Y₄NO₃ (#221) by AM05 -> mean density of states in a window of roughly ±0.2 eV centred on EF 0.272 states/eV per atom
FeNiP (#189), +3.6% shear strain between [11-20] and [0001] by r²SCAN -> mean density of states in a window of roughly ±0.2 eV centred on EF 0.610 states/eV per atom, spin polarisation of the electronic states near the Fermi level -35.90 %, maximum atom-resolved spin moment 2.383 μB, energy difference ΔE with respect to the unstrained lattice 3.917 meV atom⁻¹, σ_shear 3.185 GPa